DFT results

Within r2SCAN+rVV10, WCl₅ adsorbed on hydroxylated wurtzite ZnO(101̄0), with 3.0 terminal OH, 3.0 bridging OH and 3.0 H₂O per nm² (non-dissociative adsorption, θ = 0.75 nm⁻²) (remark: a bond of the surface opens) is found to have a shortest Cl_ads–Zn_surf bond distance of 2.58 Å, a shortest W_ads–O_surf bond distance of 1.77 Å, a shortest hydrogen bond donated by surface O-H groups, H···Cl distance of 2.12 Å and a largest-magnitude change in W-Cl bond length on adsorption (signed) of 0.360 Å.